{"compound": "BaCuSi2P3", "space_group": "P21/m", "method": "MS2", "calculated band gap [eV]": 0.80}
{"compound": "F2NaS2", "space_group": "No. 12", "method": "r²SCAN+rVV10", "formation energy [eV/atom]": -1.44}
{"compound": "BaO4Sr3", "space_group": "No. 221", "system": "+1% biaxial strain in the (001) plane", "method": "rigid-ion Morse (force field)", "energy relative to the unstrained cell [meV/atom]": 1.871, "mean in-plane stress, positive in tension [GPa]": 1.615}
{"compound": "RbK3Zn2Se4", "space_group": "Cm", "method": "DFT-PBEsol", "electron effective mass [m_e]": 0.23}